Relaxed structures from a DFT study of a neutral Mg atom on Ga's site in clean GaAs(001)-β2(2×4)

They can include metastable forms and reference structures, such as a clean host or a free molecule. Learned potentials proposed many of the starting structures, and made any amorphous part.

A slab (As88Ga75H24Mg, net moment 1 μB), relaxed in r2SCAN+rVV10 with the first 56 atoms held:
188
Lattice="15.9741 0 0 0 15.9741 0 0 0 27.5" pbc="T T F"
H 0.833 0 6
H 3.16 0 6
H 7.154 0 6
H 8.82 0 6
H 11.147 0 6
H 15.141 0 6
H 3.16 3.994 6
H 4.827 3.994 6
H 7.154 3.994 6
H 11.147 3.994 6
H 12.814 3.994 6
H 15.141 3.994 6
H 0.833 7.987 6
H 3.16 7.987 6
H 7.154 7.987 6
H 8.82 7.987 6
H 11.147 7.987 6
H 15.141 7.987 6
H 3.16 11.981 6
H 4.827 11.981 6
H 7.154 11.981 6
H 11.147 11.981 6
H 12.814 11.981 6
H 15.141 11.981 6
As 1.997 0 6.994
As 5.99 0 6.994
As 9.984 0 6.994
As 13.977 0 6.994
As 1.997 3.994 6.994
As 5.99 3.994 6.994
As 9.984 3.994 6.994
As 13.977 3.994 6.994
As 1.997 7.987 6.994
As 5.99 7.987 6.994
As 9.984 7.987 6.994
As 13.977 7.987 6.994
As 1.997 11.981 6.994
As 5.99 11.981 6.994
As 9.984 11.981 6.994
As 13.977 11.981 6.994
Ga 1.997 1.997 8.406
Ga 5.99 1.997 8.406
Ga 9.984 1.997 8.406
Ga 13.977 1.997 8.406
Ga 1.997 5.99 8.406
Ga 5.99 5.99 8.406
Ga 9.984 5.99 8.406
Ga 13.977 5.99 8.406
Ga 1.997 9.984 8.406
Ga 5.99 9.984 8.406
Ga 9.984 9.984 8.406
Ga 13.977 9.984 8.406
Ga 1.997 13.977 8.406
Ga 5.99 13.977 8.406
Ga 9.984 13.977 8.406
Ga 13.977 13.977 8.406
As 0.019 2.017 9.821
As 4.007 1.964 9.826
As 8.013 2.022 9.827
As 12.001 1.959 9.819
As 0.019 5.97 9.811
As 4.015 6.025 9.806
As 8.004 5.964 9.806
As 12 6.03 9.809
As 4.005 9.949 9.823
As 12.002 9.948 9.816
As 0.019 9.999 9.822
As 8.012 10.006 9.824
As 0.019 13.961 9.812
As 4.013 14.012 9.801
As 8.003 13.954 9.804
As 12.002 14.016 9.805
Ga 0.082 3.999 11.246
Ga 4.039 4.009 11.202
Ga 12.019 4 11.189
Ga 0.039 7.976 11.238
Ga 8.038 7.972 11.221
Ga 0.079 11.986 11.239
Ga 4.026 11.995 11.191
Ga 8.082 11.994 11.248
Ga 12.024 11.987 11.182
Ga 0.04 15.972 11.237
Ga 8.039 15.96 11.222
Ga 8.086 4.006 11.259
Ga 4.073 7.975 11.272
Ga 12.079 7.985 11.277
Ga 4.075 15.958 11.271
Ga 12.081 15.964 11.276
As 2.066 4.027 12.639
As 6.049 3.994 12.601
As 10.078 4.023 12.65
As 14.026 4.012 12.593
As 10.049 7.963 12.636
As 2.059 12.012 12.635
As 6.04 11.981 12.585
As 10.074 12.012 12.638
As 14.024 11.999 12.59
As 10.052 15.932 12.635
As 2.052 7.947 12.656
As 6.062 7.986 12.662
As 14.054 7.964 12.7
As 2.054 15.947 12.653
As 6.063 15.969 12.661
As 14.054 15.963 12.7
Ga 2.102 2.018 14.006
Ga 10 1.986 13.993
Ga 14.026 2.049 14.042
Ga 2.081 9.996 13.992
Ga 6.049 10.013 14.036
Ga 10.006 9.995 13.995
Ga 14.024 10.027 14.026
Ga 6.052 13.946 14.036
Ga 6.08 2.014 14.051
Ga 14.029 5.936 14.112
Ga 6.083 5.969 14.052
Ga 10.087 5.994 14.132
Ga 14.027 13.931 14.098
Ga 1.991 13.962 14.129
Ga 10.102 13.962 14.134
Ga 2.006 5.966 14.15
As 0.111 2.046 15.363
As 8.063 2.038 15.421
As 11.983 2.047 15.381
As 4.072 2.064 15.448
As 8.062 5.951 15.445
As 0.097 10.028 15.36
As 4.052 10.026 15.43
As 8.038 10.049 15.438
As 11.985 10.017 15.373
As 4.051 13.932 15.445
As 4.07 5.92 15.464
As 8.043 13.914 15.455
As 15.968 5.949 15.605
As 12.097 5.956 15.611
As 15.962 13.942 15.593
As 12.1 13.954 15.606
Ga 4.047 0.013 16.748
Ga 8.051 0.013 16.722
Ga 4.043 7.98 16.749
Ga 8.048 7.986 16.724
Ga 12.257 0.128 16.844
Ga 15.798 0.121 16.816
Ga 12.254 8.1 16.846
Ga 15.791 8.106 16.822
Ga 4.1 11.976 16.941
Ga 12.197 3.874 17.018
Ga 15.902 3.865 16.993
Ga 4.136 3.99 17.025
Ga 12.178 11.859 16.976
Ga 15.871 11.859 16.97
Ga 7.988 11.977 16.959
Mg 8.07 3.987 17.108
As 1.951 0.018 18.081
As 6.046 0.03 18.093
As 10.127 0.038 18.105
As 1.947 7.997 18.083
As 6.043 7.964 18.094
As 10.124 7.989 18.105
As 14.045 0.701 18.421
As 2.059 3.982 18.412
As 14.033 8.7 18.425
As 2.053 11.968 18.363
As 10.025 11.972 18.395
As 14.065 3.22 18.486
As 14.028 11.226 18.482
As 6.035 11.972 18.489
As 5.989 3.984 18.643
As 10.221 3.991 18.631
Ga 2.622 14.108 19.422
Ga 9.435 14.127 19.432
Ga 2.644 1.848 19.493
Ga 9.457 1.877 19.534
Ga 2.626 6.137 19.465
Ga 9.469 6.12 19.503
Ga 9.413 9.841 19.463
Ga 2.638 9.851 19.453
Ga 6.019 9.767 19.731
Ga 6.024 14.185 19.713
Ga 5.984 1.782 19.808
Ga 5.986 6.193 19.791
As 4.066 14.652 21.232
As 7.968 14.687 21.228
As 4.05 1.18 21.297
As 7.953 1.219 21.276
As 7.96 6.747 21.256
As 4.043 6.78 21.275
As 4.07 9.282 21.259
As 7.956 9.253 21.253

A slab (As88Ga75H24Mg, net moment 1 μB), relaxed in r2SCAN+rVV10 with the first 56 atoms held:
188
Lattice="15.9741 0 0 0 15.9741 0 0 0 27.5" pbc="T T F"
H 0.833 0 6
H 3.16 0 6
H 7.154 0 6
H 8.82 0 6
H 11.147 0 6
H 15.141 0 6
H 3.16 3.994 6
H 4.827 3.994 6
H 7.154 3.994 6
H 11.147 3.994 6
H 12.814 3.994 6
H 15.141 3.994 6
H 0.833 7.987 6
H 3.16 7.987 6
H 7.154 7.987 6
H 8.82 7.987 6
H 11.147 7.987 6
H 15.141 7.987 6
H 3.16 11.981 6
H 4.827 11.981 6
H 7.154 11.981 6
H 11.147 11.981 6
H 12.814 11.981 6
H 15.141 11.981 6
As 1.997 0 6.994
As 5.99 0 6.994
As 9.984 0 6.994
As 13.977 0 6.994
As 1.997 3.994 6.994
As 5.99 3.994 6.994
As 9.984 3.994 6.994
As 13.977 3.994 6.994
As 1.997 7.987 6.994
As 5.99 7.987 6.994
As 9.984 7.987 6.994
As 13.977 7.987 6.994
As 1.997 11.981 6.994
As 5.99 11.981 6.994
As 9.984 11.981 6.994
As 13.977 11.981 6.994
Ga 1.997 1.997 8.406
Ga 5.99 1.997 8.406
Ga 9.984 1.997 8.406
Ga 13.977 1.997 8.406
Ga 1.997 5.99 8.406
Ga 5.99 5.99 8.406
Ga 9.984 5.99 8.406
Ga 13.977 5.99 8.406
Ga 1.997 9.984 8.406
Ga 5.99 9.984 8.406
Ga 9.984 9.984 8.406
Ga 13.977 9.984 8.406
Ga 1.997 13.977 8.406
Ga 5.99 13.977 8.406
Ga 9.984 13.977 8.406
Ga 13.977 13.977 8.406
As 0.02 2.02 9.819
As 4.008 1.965 9.829
As 8.009 2.017 9.823
As 12 1.952 9.822
As 0.019 5.967 9.814
As 4.015 6.035 9.809
As 8.005 5.961 9.811
As 11.999 6.038 9.814
As 4.009 9.945 9.829
As 12.001 9.937 9.825
As 0.019 10.007 9.824
As 8.015 10.005 9.831
As 8.004 13.939 9.808
As 0.021 13.955 9.809
As 4.017 14.026 9.806
As 11.999 14.022 9.812
Ga 0.098 3.996 11.236
Ga 4.031 4.016 11.191
Ga 8.091 3.998 11.241
Ga 12.033 4 11.174
Ga 0.039 7.982 11.231
Ga 8.062 7.97 11.227
Ga 0.106 11.99 11.235
Ga 4.051 12 11.178
Ga 12.036 11.986 11.174
Ga 0.045 15.969 11.221
Ga 8.045 15.952 11.209
Ga 4.096 7.975 11.282
Ga 12.087 7.981 11.297
Ga 8.112 11.986 11.255
Ga 4.097 15.969 11.276
Ga 12.085 15.968 11.286
As 2.065 4.043 12.649
As 6.049 3.991 12.587
As 10.075 4.003 12.628
As 14.042 4.007 12.579
As 2.088 12.03 12.628
As 6.063 11.978 12.589
As 14.046 12.009 12.579
As 10.04 15.93 12.65
As 2.062 15.963 12.643
As 10.057 7.945 12.679
As 2.059 7.962 12.653
As 6.089 7.981 12.682
As 14.066 7.971 12.72
As 10.099 11.998 12.654
As 6.086 15.97 12.681
As 14.066 15.958 12.702
Ga 2.09 2.027 13.995
Ga 6.063 2.03 14.043
Ga 10.017 1.997 13.989
Ga 14.035 2.047 14.024
Ga 6.063 5.948 14.042
Ga 2.127 10.016 13.972
Ga 6.092 10.015 14.042
Ga 10.091 9.992 14.033
Ga 14.045 10.055 14.025
Ga 6.077 13.937 14.041
Ga 10.121 5.93 14.13
Ga 14.02 5.921 14.1
Ga 1.984 5.99 14.146
Ga 14.045 13.927 14.095
Ga 2.025 13.983 14.108
Ga 10.123 13.952 14.132
As 0.145 10.097 15.337
As 11.992 1.974 15.369
As 0.107 2.081 15.369
As 4.061 2.051 15.438
As 8.055 2.052 15.449
As 4.087 10.037 15.433
As 12.062 10.018 15.423
As 4.073 13.929 15.45
As 4.056 5.935 15.452
As 8.056 5.918 15.461
As 8.085 10.028 15.451
As 8.07 13.903 15.468
As 12.099 5.847 15.579
As 15.947 5.996 15.63
As 12.119 13.949 15.616
As 0.026 14 15.571
Ga 4.057 0.006 16.745
Ga 4.062 7.989 16.735
Ga 8.078 15.969 16.745
Ga 12.293 0.095 16.848
Ga 15.809 0.157 16.82
Ga 8.038 7.974 16.757
Ga 15.91 8.196 16.816
Ga 12.182 3.811 16.945
Mg 12.213 7.978 16.944
Ga 0.017 11.943 16.935
Ga 15.861 3.896 16.994
Ga 4.104 3.99 16.962
Ga 8.001 3.985 16.983
Ga 12.154 11.874 16.984
Ga 4.145 11.978 16.95
Ga 8.024 11.956 16.981
As 1.966 0.028 18.09
As 6.064 0.002 18.085
As 10.157 0.002 18.112
As 1.999 8.011 18.106
As 6.036 7.984 18.103
As 10.031 7.961 18.197
As 14.15 9.007 18.349
As 14.056 0.701 18.44
As 2.059 3.981 18.398
As 10.026 3.981 18.435
As 14.132 11.415 18.447
As 2.113 11.989 18.393
As 14.014 3.224 18.49
As 6.04 3.983 18.518
As 10.036 11.932 18.463
As 6.067 11.966 18.519
Ga 2.664 14.14 19.445
Ga 9.432 1.848 19.481
Ga 2.672 1.861 19.48
Ga 2.633 6.116 19.455
Ga 9.343 6.099 19.528
Ga 2.671 9.863 19.483
Ga 9.458 14.107 19.462
Ga 9.357 9.808 19.551
Ga 6.056 14.184 19.733
Ga 6.055 1.776 19.752
Ga 6.015 6.192 19.755
Ga 6.031 9.76 19.77
As 4.11 14.712 21.247
As 4.116 1.245 21.27
As 7.99 1.231 21.272
As 4.061 6.725 21.26
As 7.904 6.703 21.34
As 4.083 9.235 21.287
As 7.995 14.699 21.253
As 7.913 9.213 21.356

A slab (As88Ga75H24Mg, net moment 1 μB), relaxed in r2SCAN+rVV10 with the first 56 atoms held:
188
Lattice="15.9741 0 0 0 15.9741 0 0 0 27.5" pbc="T T F"
H 0.833 0 6
H 3.16 0 6
H 7.154 0 6
H 8.82 0 6
H 11.147 0 6
H 15.141 0 6
H 3.16 3.994 6
H 4.827 3.994 6
H 7.154 3.994 6
H 11.147 3.994 6
H 12.814 3.994 6
H 15.141 3.994 6
H 0.833 7.987 6
H 3.16 7.987 6
H 7.154 7.987 6
H 8.82 7.987 6
H 11.147 7.987 6
H 15.141 7.987 6
H 3.16 11.981 6
H 4.827 11.981 6
H 7.154 11.981 6
H 11.147 11.981 6
H 12.814 11.981 6
H 15.141 11.981 6
As 1.997 0 6.994
As 5.99 0 6.994
As 9.984 0 6.994
As 13.977 0 6.994
As 1.997 3.994 6.994
As 5.99 3.994 6.994
As 9.984 3.994 6.994
As 13.977 3.994 6.994
As 1.997 7.987 6.994
As 5.99 7.987 6.994
As 9.984 7.987 6.994
As 13.977 7.987 6.994
As 1.997 11.981 6.994
As 5.99 11.981 6.994
As 9.984 11.981 6.994
As 13.977 11.981 6.994
Ga 1.997 1.997 8.406
Ga 5.99 1.997 8.406
Ga 9.984 1.997 8.406
Ga 13.977 1.997 8.406
Ga 1.997 5.99 8.406
Ga 5.99 5.99 8.406
Ga 9.984 5.99 8.406
Ga 13.977 5.99 8.406
Ga 1.997 9.984 8.406
Ga 5.99 9.984 8.406
Ga 9.984 9.984 8.406
Ga 13.977 9.984 8.406
Ga 1.997 13.977 8.406
Ga 5.99 13.977 8.406
Ga 9.984 13.977 8.406
Ga 13.977 13.977 8.406
As 0.019 2.021 9.823
As 4.009 1.957 9.829
As 8.014 2.03 9.831
As 12 1.956 9.825
As 0.019 5.961 9.813
As 4.016 6.03 9.809
As 8.004 5.958 9.81
As 11.999 6.035 9.814
As 4.008 9.936 9.829
As 12 9.939 9.822
As 0.019 10.007 9.82
As 8.01 10.018 9.824
As 0.02 13.946 9.809
As 4.018 14.015 9.808
As 8.004 13.954 9.808
As 11.998 14.024 9.812
Ga 0.094 3.997 11.247
Ga 4.045 4.008 11.189
Ga 12.033 4.002 11.183
Ga 0.044 7.98 11.218
Ga 8.038 7.978 11.204
Ga 0.093 11.983 11.241
Ga 4.041 11.988 11.181
Ga 8.097 12 11.248
Ga 12.03 11.987 11.172
Ga 0.055 15.962 11.213
Ga 8.057 15.967 11.216
Ga 8.115 4.008 11.264
Ga 4.088 7.966 11.286
Ga 12.084 7.981 11.288
Ga 4.108 15.959 11.274
Ga 12.088 15.97 11.286
As 2.078 4.022 12.641
As 6.062 3.996 12.595
As 14.036 4.011 12.6
As 10.031 7.973 12.639
As 2.076 11.995 12.632
As 6.055 11.981 12.591
As 10.084 12.022 12.641
As 14.03 11.995 12.589
As 2.071 15.928 12.637
As 6.096 0.004 12.684
As 10.099 4.035 12.667
As 2.05 7.94 12.656
As 6.083 7.98 12.683
As 14.072 7.969 12.697
As 14.079 15.946 12.69
As 10.053 15.954 12.661
Ga 2.132 1.997 13.97
Ga 10.093 2.014 14.027
Ga 14.047 2.026 14.017
Ga 2.084 9.985 13.99
Ga 6.06 10.015 14.041
Ga 10.014 10.009 13.989
Ga 14.03 10.028 14.025
Ga 6.077 13.944 14.039
Ga 6.099 2.037 14.054
Ga 14.017 5.949 14.102
Ga 1.991 5.959 14.142
Ga 6.072 5.952 14.053
Ga 10.128 6.013 14.13
Ga 2.02 13.941 14.106
Ga 14.039 13.925 14.092
Ga 10.121 13.967 14.131
As 0.147 1.997 15.332
As 4.088 2.046 15.437
As 12.065 2.042 15.412
As 0.103 10.007 15.368
As 4.055 10.027 15.431
As 8.051 10.042 15.448
As 11.985 10.062 15.373
As 4.069 13.921 15.442
As 8.095 2.075 15.464
As 4.059 5.933 15.457
As 8.067 5.929 15.476
As 8.069 13.929 15.469
As 15.955 5.919 15.62
As 12.103 6.039 15.587
As 0.019 13.888 15.57
As 12.115 13.943 15.617
Ga 4.04 7.987 16.747
Ga 4.08 15.971 16.735
Ga 8.09 0.018 16.759
Ga 12.25 0.107 16.832
Ga 15.89 0.052 16.766
Ga 8.063 7.991 16.76
Ga 12.257 8.145 16.809
Ga 15.773 8.086 16.825
Ga 4.106 11.971 16.942
Ga 0.059 3.802 16.969
Ga 4.125 3.987 16.96
Ga 7.984 4 17.017
Ga 15.882 11.831 16.979
Ga 12.202 11.87 16.986
Ga 8.008 11.979 16.968
Mg 11.989 3.975 17.127
As 6.071 0.001 18.093
As 1.941 8.001 18.083
As 6.042 7.996 18.093
As 10.13 7.993 18.141
As 1.997 15.966 18.082
As 10.148 0.056 18.166
As 14.124 2.962 18.297
As 14.129 0.544 18.387
As 2.11 3.97 18.423
As 14.018 8.697 18.426
As 2.069 11.958 18.386
As 10.044 11.977 18.409
As 6.026 3.988 18.541
As 14.041 11.222 18.499
As 6.041 11.972 18.492
As 9.878 4.014 18.624
Ga 2.633 6.15 19.449
Ga 2.655 14.092 19.443
Ga 2.669 1.827 19.48
Ga 2.65 9.836 19.469
Ga 9.414 9.858 19.484
Ga 9.45 14.117 19.459
Ga 9.343 1.848 19.587
Ga 9.341 6.192 19.559
Ga 6.019 9.784 19.745
Ga 6.039 14.167 19.726
Ga 6.031 1.764 19.771
Ga 6.024 6.22 19.758
As 4.095 14.684 21.248
As 4.089 1.216 21.283
As 7.918 1.161 21.35
As 4.068 6.728 21.258
As 7.911 6.827 21.337
As 4.082 9.235 21.27
As 7.943 9.327 21.285
As 7.97 14.635 21.26

A slab (As88Ga75H24Mg, net moment 1 μB), relaxed in r2SCAN+rVV10 with the first 56 atoms held:
188
Lattice="15.9741 0 0 0 15.9741 0 0 0 27.5" pbc="T T F"
H 0.833 0 6
H 3.16 0 6
H 7.154 0 6
H 8.82 0 6
H 11.147 0 6
H 15.141 0 6
H 3.16 3.994 6
H 4.827 3.994 6
H 7.154 3.994 6
H 11.147 3.994 6
H 12.814 3.994 6
H 15.141 3.994 6
H 0.833 7.987 6
H 3.16 7.987 6
H 7.154 7.987 6
H 8.82 7.987 6
H 11.147 7.987 6
H 15.141 7.987 6
H 3.16 11.981 6
H 4.827 11.981 6
H 7.154 11.981 6
H 11.147 11.981 6
H 12.814 11.981 6
H 15.141 11.981 6
As 1.997 0 6.994
As 5.99 0 6.994
As 9.984 0 6.994
As 13.977 0 6.994
As 1.997 3.994 6.994
As 5.99 3.994 6.994
As 9.984 3.994 6.994
As 13.977 3.994 6.994
As 1.997 7.987 6.994
As 5.99 7.987 6.994
As 9.984 7.987 6.994
As 13.977 7.987 6.994
As 1.997 11.981 6.994
As 5.99 11.981 6.994
As 9.984 11.981 6.994
As 13.977 11.981 6.994
Ga 1.997 1.997 8.406
Ga 5.99 1.997 8.406
Ga 9.984 1.997 8.406
Ga 13.977 1.997 8.406
Ga 1.997 5.99 8.406
Ga 5.99 5.99 8.406
Ga 9.984 5.99 8.406
Ga 13.977 5.99 8.406
Ga 1.997 9.984 8.406
Ga 5.99 9.984 8.406
Ga 9.984 9.984 8.406
Ga 13.977 9.984 8.406
Ga 1.997 13.977 8.406
Ga 5.99 13.977 8.406
Ga 9.984 13.977 8.406
Ga 13.977 13.977 8.406
As 3.997 1.949 9.811
As 0.018 2.019 9.821
As 8.021 2.012 9.813
As 12 1.96 9.821
As 0.019 5.971 9.811
As 4.014 6.027 9.81
As 8.004 5.969 9.809
As 12 6.032 9.812
As 12.001 9.941 9.822
As 0.019 9.999 9.822
As 3.999 9.957 9.815
As 8.02 10.017 9.814
As 0.019 13.958 9.812
As 4.014 14.013 9.807
As 8.003 13.956 9.807
As 11.999 14.02 9.812
Ga 0.088 4.001 11.248
Ga 4.04 3.986 11.183
Ga 8.066 3.989 11.242
Ga 12.019 4.002 11.19
Ga 0.048 7.978 11.242
Ga 8.022 7.994 11.217
Ga 0.084 11.984 11.241
Ga 4.029 11.995 11.194
Ga 8.081 11.996 11.249
Ga 12.026 11.986 11.181
Ga 0.041 15.971 11.233
Ga 8.034 15.963 11.223
Ga 4.09 7.99 11.273
Ga 12.066 7.979 11.295
Ga 4.078 15.962 11.278
Ga 12.073 15.972 11.288
As 6.038 3.942 12.542
As 2.068 4.037 12.641
As 10.067 4.037 12.64
As 14.028 4.016 12.592
As 6.072 8.044 12.636
As 2.062 12.009 12.641
As 6.043 11.999 12.594
As 10.076 12.009 12.64
As 14.029 11.998 12.591
As 2.058 7.942 12.662
As 10.032 7.943 12.66
As 14.057 7.967 12.701
As 2.05 15.947 12.657
As 10.037 15.948 12.657
As 6.069 15.964 12.681
As 14.056 15.961 12.702
Ga 2.089 2.025 13.999
Ga 6.047 2.037 14.021
Ga 10.007 2.024 13.998
Ga 14.035 2.051 14.034
Ga 2.089 9.99 13.999
Ga 6.05 10.021 14.019
Ga 10.009 9.99 13.997
Ga 14.036 10.029 14.031
Ga 6.05 13.947 14.042
Ga 14.037 5.94 14.109
Mg 6.046 5.955 14.067
Ga 14.038 13.928 14.099
Ga 1.995 13.96 14.132
Ga 10.106 13.959 14.13
Ga 1.976 5.968 14.177
Ga 10.122 5.968 14.175
As 11.991 2.041 15.375
As 0.106 2.052 15.375
As 4.056 2.061 15.446
As 8.041 2.07 15.443
As 0.106 10.031 15.373
As 4.057 10.017 15.443
As 8.043 10.027 15.442
As 11.993 10.02 15.373
As 3.977 5.927 15.52
As 8.122 5.92 15.515
As 4.052 13.924 15.456
As 8.05 13.916 15.455
As 12.129 5.96 15.619
As 15.945 5.955 15.621
As 12.107 13.948 15.602
As 15.969 13.943 15.604
Ga 4.038 0.011 16.744
Ga 8.06 0.011 16.734
Ga 12.274 0.121 16.833
Ga 15.798 0.124 16.825
Ga 3.999 7.973 16.778
Ga 8.096 7.973 16.766
Ga 12.28 8.109 16.845
Ga 15.791 8.113 16.837
Ga 12.195 3.869 16.995
Ga 15.877 3.871 17.003
Ga 4.061 4 16.996
Ga 8.036 4 17
Ga 12.192 11.858 16.979
Ga 15.882 11.86 16.986
Ga 4.103 11.964 16.953
Ga 7.998 11.965 16.96
As 1.952 0.017 18.098
As 6.051 0.005 18.078
As 10.142 0.018 18.094
As 1.919 8.016 18.146
As 6.05 7.986 18.073
As 10.172 8.017 18.141
As 14.038 0.696 18.432
As 14.038 8.711 18.44
As 2.067 11.968 18.398
As 10.036 11.969 18.4
As 14.033 3.22 18.504
As 2.036 3.97 18.455
As 6.048 3.984 18.51
As 10.064 3.971 18.454
As 14.034 11.235 18.494
As 6.049 11.965 18.499
Ga 2.648 14.116 19.438
Ga 9.452 14.117 19.438
Ga 2.648 1.846 19.503
Ga 9.449 1.848 19.501
Ga 2.63 6.133 19.471
Ga 9.466 6.134 19.47
Ga 2.65 9.853 19.503
Ga 9.447 9.853 19.502
Ga 6.05 1.78 19.747
Ga 6.05 6.2 19.729
Ga 6.05 9.757 19.739
Ga 6.051 14.177 19.717
As 4.107 6.727 21.248
As 7.992 6.727 21.25
As 4.107 14.691 21.232
As 7.994 14.692 21.234
As 4.117 1.223 21.27
As 7.983 1.224 21.27
As 4.119 9.235 21.271
As 7.98 9.235 21.272

A slab (As88Ga75H24Mg, net moment 1 μB), relaxed in r2SCAN+rVV10 with the first 56 atoms held:
188
Lattice="15.9741 0 0 0 15.9741 0 0 0 27.5" pbc="T T F"
H 0.833 0 6
H 3.16 0 6
H 7.154 0 6
H 8.82 0 6
H 11.147 0 6
H 15.141 0 6
H 3.16 3.994 6
H 4.827 3.994 6
H 7.154 3.994 6
H 11.147 3.994 6
H 12.814 3.994 6
H 15.141 3.994 6
H 0.833 7.987 6
H 3.16 7.987 6
H 7.154 7.987 6
H 8.82 7.987 6
H 11.147 7.987 6
H 15.141 7.987 6
H 3.16 11.981 6
H 4.827 11.981 6
H 7.154 11.981 6
H 11.147 11.981 6
H 12.814 11.981 6
H 15.141 11.981 6
As 1.997 0 6.994
As 5.99 0 6.994
As 9.984 0 6.994
As 13.977 0 6.994
As 1.997 3.994 6.994
As 5.99 3.994 6.994
As 9.984 3.994 6.994
As 13.977 3.994 6.994
As 1.997 7.987 6.994
As 5.99 7.987 6.994
As 9.984 7.987 6.994
As 13.977 7.987 6.994
As 1.997 11.981 6.994
As 5.99 11.981 6.994
As 9.984 11.981 6.994
As 13.977 11.981 6.994
Ga 1.997 1.997 8.406
Ga 5.99 1.997 8.406
Ga 9.984 1.997 8.406
Ga 13.977 1.997 8.406
Ga 1.997 5.99 8.406
Ga 5.99 5.99 8.406
Ga 9.984 5.99 8.406
Ga 13.977 5.99 8.406
Ga 1.997 9.984 8.406
Ga 5.99 9.984 8.406
Ga 9.984 9.984 8.406
Ga 13.977 9.984 8.406
Ga 1.997 13.977 8.406
Ga 5.99 13.977 8.406
Ga 9.984 13.977 8.406
Ga 13.977 13.977 8.406
As 0.018 2.018 9.821
As 4.006 1.959 9.829
As 8.012 2.015 9.827
As 12 1.958 9.821
As 0.019 5.976 9.81
As 4.014 6.037 9.808
As 7.993 5.953 9.79
As 12.007 6.026 9.797
As 4.007 9.95 9.828
As 12.001 9.946 9.824
As 0.019 10.006 9.821
As 8.013 10.004 9.832
As 0.02 13.961 9.81
As 4.016 14.016 9.809
As 7.996 13.965 9.797
As 12.008 14.034 9.799
Ga 0.079 4.005 11.239
Ga 4.029 4.014 11.19
Ga 8.084 4.006 11.248
Ga 12.024 4.003 11.178
Ga 8.054 7.945 11.214
Ga 0.032 7.984 11.237
Ga 0.077 11.989 11.244
Ga 4.036 11.995 11.2
Ga 8.095 12.005 11.248
Ga 12.022 12.008 11.171
Ga 0.036 15.97 11.233
Ga 8.039 15.96 11.229
Ga 4.087 7.979 11.289
Ga 12.066 7.963 11.278
Ga 4.08 15.961 11.283
Ga 12.073 15.972 11.289
As 2.059 4.032 12.637
As 6.042 4 12.591
As 10.075 4.007 12.639
As 14.025 4.022 12.591
As 10.043 7.881 12.602
As 2.06 12.016 12.639
As 6.05 11.975 12.598
As 14.027 11.998 12.593
As 10.089 12.085 12.597
As 2.048 7.962 12.654
As 6.082 8 12.681
As 14.051 7.985 12.702
As 2.048 15.943 12.657
As 6.071 15.971 12.684
As 10.038 15.956 12.662
As 14.056 15.958 12.704
Ga 2.08 2.018 13.994
Ga 6.051 2.035 14.044
Ga 10.012 2.012 13.997
Ga 14.03 2.052 14.026
Ga 6.057 5.968 14.042
Ga 2.071 10.004 14.002
Mg 9.962 9.984 13.986
Ga 1.987 5.981 14.135
Ga 10.11 5.964 14.106
Ga 14.028 5.956 14.099
Ga 6.032 10.022 14.085
Ga 14.038 10.04 14.062
Ga 6.06 13.937 14.05
Ga 14.031 13.924 14.104
Ga 1.988 13.958 14.14
Ga 10.113 13.965 14.123
As 11.991 2.043 15.374
As 0.101 2.053 15.369
As 4.051 2.052 15.437
As 8.044 2.064 15.445
As 4.05 5.944 15.45
As 0.111 10.042 15.386
As 4.024 10.04 15.448
As 12.031 10.045 15.396
As 8.055 5.95 15.454
As 7.967 10.076 15.514
As 4.052 13.923 15.457
As 8.055 13.912 15.467
As 12.103 5.984 15.608
As 15.961 5.968 15.606
As 12.11 13.945 15.618
As 15.963 13.943 15.613
Ga 4.036 0.005 16.748
Ga 8.056 0.004 16.742
Ga 12.277 0.122 16.831
Ga 15.789 0.129 16.824
Ga 4.032 7.993 16.756
Ga 8.028 8.014 16.757
Ga 12.31 8.142 16.847
Ga 15.793 8.119 16.842
Ga 12.193 3.889 16.971
Ga 15.874 3.883 16.981
Ga 4.101 3.997 16.958
Ga 7.995 4.009 16.964
Ga 12.244 11.843 17.002
Ga 15.882 11.863 17.009
Ga 4.101 11.98 16.976
Ga 7.958 11.981 17.011
As 1.947 0.02 18.094
As 6.044 0.002 18.085
As 10.142 0.018 18.098
As 1.95 8.002 18.106
As 6.028 7.971 18.109
As 10.145 8.018 18.086
As 14.036 0.72 18.433
As 2.059 3.99 18.392
As 10.035 3.995 18.398
As 2.067 11.977 18.416
As 10.041 11.974 18.405
As 14.03 3.245 18.489
As 6.043 3.992 18.506
As 14.065 8.7 18.479
As 14.07 11.227 18.555
As 6.022 11.989 18.555
Ga 9.444 6.15 19.433
Ga 9.445 14.116 19.447
Ga 2.655 1.866 19.467
Ga 9.428 1.866 19.465
Ga 2.635 6.131 19.457
Ga 2.655 9.843 19.49
Ga 9.425 9.85 19.474
Ga 2.641 14.131 19.458
Ga 6.038 1.787 19.739
Ga 6.021 6.19 19.757
Ga 6.028 9.761 19.761
Ga 6.026 14.201 19.758
As 7.988 6.72 21.237
As 7.989 14.724 21.242
As 4.097 1.27 21.263
As 7.979 1.257 21.255
As 4.073 6.711 21.268
As 4.09 9.22 21.285
As 7.975 9.227 21.264
As 4.082 14.739 21.259
